## hydrogen outdiffusion at the titanium (0001) surface, 1.9 H/nm², most stable site at depth 2.15–4.3 Å → most stable subsurface site at depth ≤ 2.15 Å, no tunneling correction
rev-vdW-DF2 + harmonic transition-state theory results
remark: this method missed its lab check; magnetic, but relaxed without spin
log₁₀[k(200 °C)/s⁻¹]: 7.5
log₁₀[k(300 °C)/s⁻¹]: 8.5
log₁₀[k(400 °C)/s⁻¹]: 9.2

## outdiffusion of atomic hydrogen at the silicon/titanium-terminated Ti5Si3(0001) surface, initial state: most stable subsurface site down to 2.15 Å, final state: most stable surface site, 2.1 H atoms nm⁻², tunneling excluded
rev-vdW-DF2 + harmonic transition-state theory results
remark: not checked against measurements
log₁₀[k(200 °C)/s⁻¹]: 12.6
log₁₀[k(300 °C)/s⁻¹]: 12.7
log₁₀[k(400 °C)/s⁻¹]: 12.7

## inward diffusive transport of hydrogen at the stepped (211)-oriented Rh surface, hydrogen coverage 1.4 nm⁻², from the most favorable site at most 2.15 Å beneath the surface to the most favorable one 2.15–4.3 Å beneath it, neglecting quantum tunneling
BEEF-vdW + harmonic transition-state theory on rescaled rev-vdW-DF2 geometries and vibrations results
remark: the same calculation in rev-vdW-DF2 missed its lab check
log₁₀[k(200 °C)/s⁻¹]: 6.9
log₁₀[k(300 °C)/s⁻¹]: 7.9
log₁₀[k(400 °C)/s⁻¹]: 8.7

## out-diffusion of C at the ferromagnetically ordered Co(0001) surface, areal density 2.1 C atoms/nm², from the strongest binding site no more than 2.15 Å below the surface to the strongest one on it
rev-vdW-DF2 + harmonic transition-state theory results
remark: this method missed its lab check
log₁₀[k(200 °C)/s⁻¹]: 1.4
log₁₀[k(300 °C)/s⁻¹]: 3.5
log₁₀[k(400 °C)/s⁻¹]: 4.9